Computed values

| Crystal | Space group | Method | Energy relative to the composition-weighted average of HgTe and HgS in their F$\bar{4}$3m forms [meV per atom] |
|---|---|---|---|
| ordered HgTe$_{0.5}$S$_{0.5}$ | P$\bar{4}$m2, no. 115 | PET-OMAD-S (machine-learned potential) | 26.32 |